Simulation summary

H2O adsorbed on Br-terminated Si(100)-(2×1) with one Br per dimer atom, not dissociated, surface concentration 0.85E14 cm-2 | RPA@PBEsol//r²SCAN+rVV10 (remark: not checked against measurements) | E_ads (negative for stable adsorption) -0.12 eV
1.56 at.% Si-substituted Ge (Fd-3m, impurity density 6.8×10²⁰ cm⁻³), periodically repeated neutral dopants, lattice constants fixed at the undoped r2SCAN values, no SOC, L-point conduction band edge | LAK on r²SCAN geometries (remark: not checked against measurements) | CB velocity ratio (doped/undoped, corrected for zone folding, at the EF expected for 1 e⁻ per dopant) 0.99 | spectral weight retained by the unfolded CB at the energy that one electron per dopant would fill it to 99 % | Si character of the CB (at EF for 1 e⁻ per dopant) 1.2 % | fraction of the conduction band on the replaced host atom prior to doping, at the filling level for one electron per dopant 1.6 %